- pristine AlN(10-10), surface N atom (bonded to 2 Al, and to Ta of the adsorbate; 0.3 Å above the adsorbate-free surface's top heavy atom) beside reacted TaCl5 (split into Cl4Ta (on Al and N) and Cl (on Al)), coverage 1.08 per nm²: r2SCAN+rVV10 (remark: other products may be lower) shortest N-Al bond distance 1.91 Å, maximum bond distance r_max(N–Al) 1.99 Å, N–Ta bond length to the adsorbate 1.86 Å